Simulation summary

HSE06 gives a (001)-oriented Li2SnF6 surface in P42/mnm (LiF2 termination above SnF2, from the bulk band edges) an ionization energy of 10.29 eV.

HSE06 predicts that the (021) surface of brookite TiO2 in Pbca (ending in 2 O over Ti2O, from the bulk band edges) has an ionization energy of 8.39 eV. As measured, TiO2 (phase not stated) has an ionisation energy of 7.3 eV.

r2SCAN gives a (001)-oriented Ag2PO3F surface in C2/c (a half layer of Ag termination above F, from the bulk band edges) an ionization energy of 6.55 eV.

HSE06 gives a (10-1)-oriented C4H6O7Sr surface in P21 (H (out of CH) termination above 2 O, H, H, O, C, C (out of CH) and H, from the bulk band edges) an ionization energy of 8.15 eV.

HSE06 gives the (01-12) surface of MnSn(BO3)2 in R-3 (ending in half a plane of B2O2 over 2 O, from the bulk band edges) an ionization energy of 7.81 eV.

HSE06 gives a (110)-oriented Li5NbO5 surface in C2/m (a half layer of O termination above 2 Li, from the bulk band edges) an ionization energy of 6.62 eV.

r2SCAN predicts that a (110)-oriented Ba2Pt3O8 surface in C2/m (O termination above O and Ba, from the bulk band edges) has an ionization energy of 3.97 eV.

r2SCAN predicts that the (110) surface of Ba4HfTi3O12 in I4mm (ending in half a plane of O over Ba2HfTiO2, from the bulk band edges) has an ionization energy of 6.20 eV.